DFT results

monoclinic Ca$_{2}$ZnNBi [P2$_{1}$/m, #11] / r²SCAN / Bi–neighbour distance averaged over the 2 closest atoms: 2.632 angstrom